DFT results

When rhombohedral Sr4AuBi2 (space group R-3m, rhombohedral) is calculated with r2SCAN+rVV10, the real part of the dielectric function at 633 nm is 9.3 and the imaginary part of the dielectric function at 633 nm is 6.5.

We ran r2SCAN on SrPtP (space group Pmc21) and found that its Fermi-level density of states g(E_F) in the presence of SOC is 0.01 per eV per atom.

When monoclinic Li2Y2US6 (space group C2/m, monoclinic) is calculated with r2SCAN shifted to the HSE06 gap, the direct-transition absorption onset at α = 1 × 10⁴ cm⁻¹ is 2.76 eV, the calculated absorption onset energy minus bandgap is 0.04 eV, the direct-transition absorption onset at α = 10 × 10⁴ cm⁻¹ is 4.36 eV, the coefficient of direct absorption for 589 nm light is 0.00 per μm and the theoretical maximum power conversion efficiency of a 0.5 μm thick solar cell from direct absorption is 5.2 %.

When triclinic C4H14MnN8O6 (space group P-1, triclinic) is calculated with r2SCAN+rVV10, the valence band edge splitting ΔE_v between spin channels is 1.59 eV and the energy of the other spin channel's band edge above the conduction band minimum is 0.02 eV.